4H-silicon carbide, (Fᵢ + Be_Si) complex, most favourable atomic arrangement for each defect charge | hybrid DFT (HSE06) (remark: the pair may not be bound; not checked against measurements) | ΔEf (q = -3, EF = E_VBM) at a hydrostatic volume change ΔV/V0 = -1.5%: 196 meV | ΔEf (q = -3, EF = E_VBM) at a hydrostatic volume change ΔV/V0 = +1.5%: -199 meV | change in defect formation energy at -2% biaxial strain in the (001) plane for charge state -3, with the Fermi level at the VBM: 231 meV | change in defect formation energy at +2% biaxial strain in the (001) plane for charge state -3, with the Fermi level at the VBM: -789 meV | ΔE_form (-1% strain, uniaxial stress ∥ [100], q = -3, EF at VBM, most stable orientation): -117 meV | ΔE_form (+1% strain, uniaxial stress ∥ [100], q = -3, EF at VBM, most stable orientation): -226 meV